First-principles data

formula & system & method & remark & mean bond length of NH bound to 3 cations (at the surface) [Å] & mean Bader charge of NH bound to 3 cations (at the surface) [e] & mean bond length of O bound to 2 cations (at the surface) [Å] & mean Bader charge of O bound to 2 cations (at the surface) [e] & mean bond length of O bound to 3 cations (at the surface) [Å] & mean Bader charge of O bound to 3 cations (at the surface) [e] \\
\hline
free-standing (011) slab of monoclinic (P21/c) ZrO₂ with 8 cation layers & with 1 NH in place of 1 O per face in a 38 Å² surface unit cell & r2SCAN+rVV10 & not checked against measurements & 2.33 & -1.23 & 1.98 & -1.22 & 2.12 & -1.33 \\